First-principles data

Al–ligand bond cleavage in Al(N(CH3)3)* to give Al* + N(CH3)3* on Ni(111) was studied in r²SCAN+rVV10//rev-vdW-DF2 (remark: the same calculation in rev-vdW-DF2 missed its lab check), where its activation barrier from the adsorbed reactant equals 1.04 eV.
the reaction HCl* → Cl* + H* on Ni/Si-terminated NiSi(111) precovered with 2.6 Si per nm² (cell cross-section 1.16 nm^2) was studied in RPBE//rev-vdW-DF2, where its activation barrier from the adsorbed reactant equals 0.25 eV, its reverse activation barrier from the separately adsorbed products equals 1.54 eV, its energy of the transition state relative to the gas-phase reactant equals 0.28 eV and its energy of the transition state less that on the clean surface, both relative to the gas equals 0.10 eV.
the elementary step CH3N(CH)CH* → CH3NCH* + CH* on RhAl(110) with mixed Al/Rh termination was studied in rev-vdW-DF2 (remark: this method missed its lab check), where its activation barrier from the adsorbed reactant equals 1.00 eV.
Within RPBE//rev-vdW-DF2, the dissociation step H2(a) → 2 H(a) on Ru(0001) bearing an adlayer of 1.3 EtCp per square nanometre (cell cross-section 1.59 nm^2) (remark: an adsorbed state may be short-lived) is found to have an activation barrier from the adsorbed reactant of 0.20 eV.